DFT results

Task: estimate the r²SCAN+D3(BJ) result for orthorhombic Ta-Sn compound Ta5Sn (Cmmm).
Answer: density of states within about 0.2 eV of the Fermi level 0.619 states/eV per atom

Q: What does DFT (LDA) give for tetragonal Sn-Zr compound SnZr3 (I4/mmm)?
A: The density of states within about 0.2 eV of the Fermi level is 1.061 states/eV per atom and the mean Fermi velocity is 3.270 10⁵ m/s.

Q: What does DFT-r2SCAN give for In2Ga3As3Bi2 (R3m)?
A: The density of states within about 0.2 eV of the Fermi level is 0.105 states/eV per atom.

Q: What does vdW-DF-C09 give for rhombohedral CoGeNiSi3 (R3m) (uniaxially strained by +1.6% along [0001])?
A: The density of states within about 0.2 eV of the Fermi level is 0.195 states/eV per atom, the energy relative to the unstrained cell is 2.024 meV/atom and the uniaxial stress, positive in tension is 2.802 GPa.

Q: What does DFT (LDA) give for trigonal copper arsenide CuAs (P-3m1)?
A: The density of states within about 0.2 eV of the Fermi level is 0.379 states/eV per atom and the mean Fermi velocity is 7.480 10⁵ m/s.

Q: What does rev-vdW-DF2 give for tetragonal Hf-Ir-Cu compound HfIrCu2 (P4/mmm)?
A: The density of states within about 0.2 eV of the Fermi level is 0.761 states/eV per atom and the mean Fermi velocity is 3.463 10⁵ m/s.

Task: estimate the r²SCAN+D3(BJ) result for rhombohedral scandium sulfide Sc4S (R-3m) (at 2 GPa).
Answer: density of states within about 0.2 eV of the Fermi level 1.175 states/eV per atom

Q: What does DFT (LDA) give for rhombohedral Al3Si2 (R-3m)?
A: The density of states within about 0.2 eV of the Fermi level is 0.388 states/eV per atom.

Q: What does SCAN give for cubic Ti-V-Mo-Pt compound TiVMoPt (F-43m)?
A: The density of states within about 0.2 eV of the Fermi level is 1.002 states/eV per atom and the mean Fermi velocity is 2.573 10⁵ m/s.

Q: What does optB86b-vdW+SOC give for tetragonal AsBaMn2P (I4mm)?
A: The density of states within about 0.2 eV of the Fermi level is 0.626 states/eV per atom, the largest spin moment on one atom is 1.570 μB and the largest orbital moment on one atom, in size is 0.030 μB.

Q: What does AM05 give for rhombohedral AlAsBiP (R3m)?
A: The density of states within about 0.2 eV of the Fermi level is 0.313 states/eV per atom.

Q: What does vdW-DF3-opt2 give for trigonal S2Te4Ti3 (P3m1)?
A: The density of states within about 0.2 eV of the Fermi level is 0.483 states/eV per atom.